Calculated properties

GFN1-xTB (tight binding) gives SiGe (P4_322, No. 95) (-1.2% uniaxial strain along [001]) (remark: doubtful: the gap is so narrow that the bands may be crossed or inverted) a computed smallest direct gap of 0.169 eV.
DSH predicts that TlRbBi2S4 (C2, No. 5) (on the lattice of CsRbBi2S4) has a computed smallest direct gap of 2.763 eV.
WC gives wurtzite-kesterite Cu2ZnSiS4 (+2.4% biaxial strain in the (100) plane) a computed smallest direct gap of 1.444 eV. As measured, unstrained Cu2ZnSiS4 (wurtz-stannite, Pmn21) has a smallest direct gap of 3.32 eV (300 K).
HSE06 gives PbAg2Se2 (P-3m1, No. 164) a computed smallest direct gap of 0.993 eV.